PET-MAD-S 1.6 (machine-learned potential) predicts that cubic AlAgCsFrCl$_6$ (F$\bar{4}$3m, no. 216) has a volume per atom of 27.0 A^3/atom.
rVV10 predicts that trigonal In$_2$Sn$_2$STe$_4$ (P$\bar{3}$m1, no. 164) has a softest optical mode frequency at q = 0 (negative if unstable) of -49.85 1/cm.
HSE06 predicts that tetragonal ordered CdS$_{0.75}$Se$_{0.25}$ (I4/mmm, no. 139) (-2% uniaxial strain along [100]) has a calculated smallest direct gap of 1.773 eV, a strain energy of 2.784 meV per atom and a uniaxial normal stress (compression negative) of -2.187 GPa.
LDA gives Pb2SnSTe2 (P3m1) (+0.8% biaxial strain in the (0001) plane) (remark: without LO-TO splitting) an ω$_{max}$(Γ) of 178 1/cm.
PBEsol predicts that TiSiC2 (R3m) has an ε(0) of 20.0.
MGGAC predicts that monoclinic Zn$_3$CdS$_2$Se$_2$ (Pm, no. 6) has an electron effective mass of 0.19 m_0.
r²SCAN+SOC predicts that tetragonal Au$_2$AgIn$_2$Sn intermetallic (P$\bar{4}$m2, no. 115) (-2.25% biaxial strain in the (001) plane) has an electronic density of states near the Fermi level (within about 0.2 eV) of 0.343 states/eV per atom and an average in-plane stress (tensile positive) of -1.000 GPa.
SevenNet-l3i5 (machine-learned potential) gives L12 Pd$_3$Ti (-0.75% biaxial strain in the (111) plane) (remark: without LO-TO splitting) an ω$_{max}$(Γ) of 222 1/cm.
HISS gives orthorhombic Ni$_2$InSn intermetallic (Cmcm, no. 63) a calculated energy gap of 0.00 eV.
r²SCAN+rVV10 gives tetragonal Pd$_4$AgAl$_5$ intermetallic (P4/mmm, no. 123) an electronic density of states near the Fermi level (within about 0.2 eV) of 0.276 states/eV per atom.
rVV10 predicts that monoclinic titanium tin selenide TiSnSe$_4$ (C2/m, no. 12) has a cell parameter a of 13.62 Å, a length of lattice vector b of 3.734 Å, a lattice parameter c of 6.776 Å, a mass density of 5.345 g cm⁻³, an avg. NN distance r$_{NN}$ of 2.639 Å and a conventional unit cell angle β of 119.5 degrees.
rVV10 predicts that orthorhombic V$_3$ScO$_4$Br$_4$ (Fmm2, no. 42) has a volume per atom of 18.7 A^3/atom.